Within r2SCAN meta-GGA, Cd2Hg3ZnS6 in P3m1 is found to have an atomic volume of 24.8 Å^3/atom.
Within DFT-LDA, MnPtSe3S in Pm (spins 120° spiral) is found to have a net magnetic moment μ of 0.00 μ_B/atom.
perovskite O3ScY (uniaxial strain ε = -1% along [001]) was studied in evGW0@r²SCAN, where its calculated lowest direct bandgap equals 7.318 eV and its median of the energy distribution of optical transitions equals 11.32 eV.
Within AM05, Co3FeSc2 in #166 is found to have a net magnetic moment μ of 0.48 μ_B/atom.
Within PET-OMat-S (machine-learned potential), NiPt3Si4Sr2 in #115 is found to have a frequency of the lowest Γ-point optical mode (negative values denote imaginary frequencies) of 48.17 cm⁻¹.
Within BEEF-vdW, Fe4Ge in I4/m (spins parallel) is found to have a density of states N(E) averaged over approximately E_F ± 0.4 eV of 0.775 states/eV per atom, an electron spin polarization in an energy window around E_F of -4.78 % and a maximum local spin moment of 2.142 μB.
Within CHGNet 0.3.0+D3(BJ) (machine-learned potential), CS2 in Pbcn (at 1 GPa) is found to have an atomic volume of 23.9 Å^3/atom.
AlGeIn2La6 in #22 was studied in HSE12, where its atomic volume equals 30.7 Å^3/atom.